First-principles data

- Cd₃YBaLiSb₄ (space group #11), temperature: 600, bands: hse06, doping: 19: Boltzmann transport at a constant relaxation time (r2SCAN's bands fitted to HSE06's, with spin-orbit coupling) thermopower at n = 10¹⁹ cm⁻³ and T = 600 K within the constant scattering time approximation -359 μV/K, electron conductivity effective mass at 600 K and a carrier concentration of 10¹⁹ cm⁻³ 0.40 m₀, complexity factor at 600 K under 10¹⁹ cm⁻³ electron doping 4.1, n-type PF_max (600 K, τ = 10 fs) 27.9 μW/(cm K²), maximum n-type power factor along the best axis at 600 K (τ = 10 fs) 42.7 μW/(cm K²), n-type PF_best/PF_worst at 600 K and the optimal doping for the best axis 85.4
- RhBiTe (space group #198), temperature: 600, bands: hse06, doping: 19: Boltzmann transport at a constant relaxation time (r2SCAN's bands fitted to HSE06's, with spin-orbit coupling) thermopower at n = 10¹⁹ cm⁻³ and T = 600 K within the constant scattering time approximation -40 μV/K, electron conductivity effective mass at 600 K and a carrier concentration of 10¹⁹ cm⁻³ 0.90 m₀, complexity factor at 600 K under 10¹⁹ cm⁻³ electron doping 2.8, n-type PF_max (600 K, τ = 10 fs) 48.2 μW/(cm K²), maximum n-type power factor along the best axis at 600 K (τ = 10 fs) 48.2 μW/(cm K²), n-type PF_best/PF_worst at 600 K and the optimal doping for the best axis 1.0
- AgCuAsP₃ (space group #4), temperature: 600, doping: 19: a constant relaxation time in r2SCAN with spin-orbit coupling thermopower at n = 10¹⁹ cm⁻³ and T = 600 K within the constant scattering time approximation -393 μV/K, Seebeck coefficient at 600 K and a hole concentration of 10¹⁹ cm⁻³ in the constant relaxation time approximation 475 μV/K
- ordered Na₀.₅Li₀.₅Ag₃NiPdO₆ (space group #146), temperature: 600, bands: hse06, doping: 19: Boltzmann transport at a constant relaxation time (r2SCAN's bands fitted to HSE06's, with spin-orbit coupling) thermopower at n = 10¹⁹ cm⁻³ and T = 600 K within the constant scattering time approximation -508 μV/K, electron conductivity effective mass at 600 K and a carrier concentration of 10¹⁹ cm⁻³ 1.15 m₀, complexity factor at 600 K under 10¹⁹ cm⁻³ electron doping 3.4, n-type PF_max (600 K, τ = 10 fs) 37.8 μW/(cm K²), maximum n-type power factor along the best axis at 600 K (τ = 10 fs) 51.4 μW/(cm K²), n-type PF_best/PF_worst at 600 K and the optimal doping for the best axis 4.7
- CdTe₂ (space group #205), temperature: 600, bands: hse06, doping: 19: Boltzmann transport at a constant relaxation time (r2SCAN's bands fitted to HSE06's, with spin-orbit coupling) thermopower at n = 10¹⁹ cm⁻³ and T = 600 K within the constant scattering time approximation -428 μV/K, electron conductivity effective mass at 600 K and a carrier concentration of 10¹⁹ cm⁻³ 0.49 m₀, complexity factor at 600 K under 10¹⁹ cm⁻³ electron doping 4.8, n-type PF_max (600 K, τ = 10 fs) 34.4 μW/(cm K²), maximum n-type power factor along the best axis at 600 K (τ = 10 fs) 34.4 μW/(cm K²), n-type PF_best/PF_worst at 600 K and the optimal doping for the best axis 1.0
- ordered RuGe₀.₅Si₀.₅ (space group #4), temperature: 600, bands: hse06, doping: 19: Boltzmann transport at a constant relaxation time (r2SCAN's bands fitted to HSE06's, with spin-orbit coupling) thermopower at n = 10¹⁹ cm⁻³ and T = 600 K within the constant scattering time approximation -432 μV/K, electron conductivity effective mass at 600 K and a carrier concentration of 10¹⁹ cm⁻³ 1.90 m₀, complexity factor at 600 K under 10¹⁹ cm⁻³ electron doping 5.9, n-type PF_max (600 K, τ = 10 fs) 73.3 μW/(cm K²), maximum n-type power factor along the best axis at 600 K (τ = 10 fs) 76.8 μW/(cm K²), n-type PF_best/PF_worst at 600 K and the optimal doping for the best axis 1.1
- Ta₂Au₃Cu₃Te₈ (space group #160), temperature: 600, bands: hse06, doping: 19: Boltzmann transport at a constant relaxation time (r2SCAN's bands fitted to HSE06's, with spin-orbit coupling) thermopower at n = 10¹⁹ cm⁻³ and T = 600 K within the constant scattering time approximation -501 μV/K, electron conductivity effective mass at 600 K and a carrier concentration of 10¹⁹ cm⁻³ 1.87 m₀, complexity factor at 600 K under 10¹⁹ cm⁻³ electron doping 1.5, n-type PF_max (600 K, τ = 10 fs) 18.6 μW/(cm K²), maximum n-type power factor along the best axis at 600 K (τ = 10 fs) 21.0 μW/(cm K²), n-type PF_best/PF_worst at 600 K and the optimal doping for the best axis 1.2
- ordered Cd₀.₂₅Zn₀.₇₅Sb₂ (space group #4), temperature: 600, bands: hse06, doping: 19: Boltzmann transport at a constant relaxation time (r2SCAN's bands fitted to HSE06's, with spin-orbit coupling) thermopower at n = 10¹⁹ cm⁻³ and T = 600 K within the constant scattering time approximation -457 μV/K, electron conductivity effective mass at 600 K and a carrier concentration of 10¹⁹ cm⁻³ 0.67 m₀, complexity factor at 600 K under 10¹⁹ cm⁻³ electron doping 4.2, n-type PF_max (600 K, τ = 10 fs) 33.9 μW/(cm K²), maximum n-type power factor along the best axis at 600 K (τ = 10 fs) 47.4 μW/(cm K²), n-type PF_best/PF_worst at 600 K and the optimal doping for the best axis 5.0
- AlCdSbTe (space group #160), temperature: 600, bands: hse06, doping: 19: Boltzmann transport at a constant relaxation time (r2SCAN's bands fitted to HSE06's, with spin-orbit coupling) thermopower at n = 10¹⁹ cm⁻³ and T = 600 K within the constant scattering time approximation -188 μV/K, electron conductivity effective mass at 600 K and a carrier concentration of 10¹⁹ cm⁻³ 0.15 m₀, complexity factor at 600 K under 10¹⁹ cm⁻³ electron doping 1.5, n-type PF_max (600 K, τ = 10 fs) 39.4 μW/(cm K²), maximum n-type power factor along the best axis at 600 K (τ = 10 fs) 51.4 μW/(cm K²), n-type PF_best/PF_worst at 600 K and the optimal doping for the best axis 3.1
- PdBa₄As₂ (space group #122), temperature: 600, bands: hse06, doping: 19: Boltzmann transport at a constant relaxation time (r2SCAN's bands fitted to HSE06's, with spin-orbit coupling) thermopower at n = 10¹⁹ cm⁻³ and T = 600 K within the constant scattering time approximation -397 μV/K, electron conductivity effective mass at 600 K and a carrier concentration of 10¹⁹ cm⁻³ 0.47 m₀, complexity factor at 600 K under 10¹⁹ cm⁻³ electron doping 3.5, n-type PF_max (600 K, τ = 10 fs) 24.9 μW/(cm K²), maximum n-type power factor along the best axis at 600 K (τ = 10 fs) 64.7 μW/(cm K²), n-type PF_best/PF_worst at 600 K and the optimal doping for the best axis 12.7
- rhombohedral GST-124, temperature: 600, bands: hse06, doping: 19: Boltzmann transport at a constant relaxation time (r2SCAN's bands fitted to HSE06's, with spin-orbit coupling) thermopower at n = 10¹⁹ cm⁻³ and T = 600 K within the constant scattering time approximation -255 μV/K, electron conductivity effective mass at 600 K and a carrier concentration of 10¹⁹ cm⁻³ 0.24 m₀, complexity factor at 600 K under 10¹⁹ cm⁻³ electron doping 2.1, n-type PF_max (600 K, τ = 10 fs) 75.3 μW/(cm K²), maximum n-type power factor along the best axis at 600 K (τ = 10 fs) 82.0 μW/(cm K²), n-type PF_best/PF_worst at 600 K and the optimal doping for the best axis 1.1
- BiSb₃Te₆ (space group #166), temperature: 600, bands: hse06, doping: 19: Boltzmann transport at a constant relaxation time (r2SCAN's bands fitted to HSE06's, with spin-orbit coupling) thermopower at n = 10¹⁹ cm⁻³ and T = 600 K within the constant scattering time approximation -67 μV/K, electron conductivity effective mass at 600 K and a carrier concentration of 10¹⁹ cm⁻³ 0.21 m₀, complexity factor at 600 K under 10¹⁹ cm⁻³ electron doping 3.6, n-type PF_max (600 K, τ = 10 fs) 15.0 μW/(cm K²), maximum n-type power factor along the best axis at 600 K (τ = 10 fs) 27.3 μW/(cm K²), n-type PF_best/PF_worst at 600 K and the optimal doping for the best axis 1.4
- Ga₂AuLiTe₄ (space group #121), temperature: 600, bands: hse06, doping: 19: Boltzmann transport at a constant relaxation time (r2SCAN's bands fitted to HSE06's, with spin-orbit coupling) thermopower at n = 10¹⁹ cm⁻³ and T = 600 K within the constant scattering time approximation -279 μV/K, electron conductivity effective mass at 600 K and a carrier concentration of 10¹⁹ cm⁻³ 0.22 m₀, complexity factor at 600 K under 10¹⁹ cm⁻³ electron doping 2.7, n-type PF_max (600 K, τ = 10 fs) 15.5 μW/(cm K²), maximum n-type power factor along the best axis at 600 K (τ = 10 fs) 17.1 μW/(cm K²), n-type PF_best/PF_worst at 600 K and the optimal doping for the best axis 1.4
- MgPb₄Se₅ (space group #12), temperature: 600, bands: hse06, doping: 19: Boltzmann transport at a constant relaxation time (r2SCAN's bands fitted to HSE06's, with spin-orbit coupling) thermopower at n = 10¹⁹ cm⁻³ and T = 600 K within the constant scattering time approximation -296 μV/K, electron conductivity effective mass at 600 K and a carrier concentration of 10¹⁹ cm⁻³ 0.25 m₀, complexity factor at 600 K under 10¹⁹ cm⁻³ electron doping 2.7, n-type PF_max (600 K, τ = 10 fs) 21.7 μW/(cm K²), maximum n-type power factor along the best axis at 600 K (τ = 10 fs) 31.1 μW/(cm K²), n-type PF_best/PF_worst at 600 K and the optimal doping for the best axis 2.4
- In₄Te₂S (space group #58), temperature: 600, bands: hse06, doping: 19: Boltzmann transport at a constant relaxation time (r2SCAN's bands fitted to HSE06's, with spin-orbit coupling) thermopower at n = 10¹⁹ cm⁻³ and T = 600 K within the constant scattering time approximation -269 μV/K, electron conductivity effective mass at 600 K and a carrier concentration of 10¹⁹ cm⁻³ 0.27 m₀, complexity factor at 600 K under 10¹⁹ cm⁻³ electron doping 1.8, n-type PF_max (600 K, τ = 10 fs) 10.2 μW/(cm K²), maximum n-type power factor along the best axis at 600 K (τ = 10 fs) 14.0 μW/(cm K²), n-type PF_best/PF_worst at 600 K and the optimal doping for the best axis 2.5
- ZnSb₂ (space group #92), temperature: 600, bands: hse06, doping: 19: Boltzmann transport at a constant relaxation time (r2SCAN's bands fitted to HSE06's, with spin-orbit coupling) thermopower at n = 10¹⁹ cm⁻³ and T = 600 K within the constant scattering time approximation -451 μV/K, electron conductivity effective mass at 600 K and a carrier concentration of 10¹⁹ cm⁻³ 0.65 m₀, complexity factor at 600 K under 10¹⁹ cm⁻³ electron doping 4.1, n-type PF_max (600 K, τ = 10 fs) 33.3 μW/(cm K²), maximum n-type power factor along the best axis at 600 K (τ = 10 fs) 44.5 μW/(cm K²), n-type PF_best/PF_worst at 600 K and the optimal doping for the best axis 4.0
- VCu₂RbTe₄ (space group #40), temperature: 600, bands: hse06, doping: 19: Boltzmann transport at a constant relaxation time (r2SCAN's bands fitted to HSE06's, with spin-orbit coupling) thermopower at n = 10¹⁹ cm⁻³ and T = 600 K within the constant scattering time approximation -517 μV/K, electron conductivity effective mass at 600 K and a carrier concentration of 10¹⁹ cm⁻³ 3.14 m₀, complexity factor at 600 K under 10¹⁹ cm⁻³ electron doping 0.8, n-type PF_max (600 K, τ = 10 fs) 14.7 μW/(cm K²), maximum n-type power factor along the best axis at 600 K (τ = 10 fs) 27.0 μW/(cm K²), n-type PF_best/PF_worst at 600 K and the optimal doping for the best axis 3.2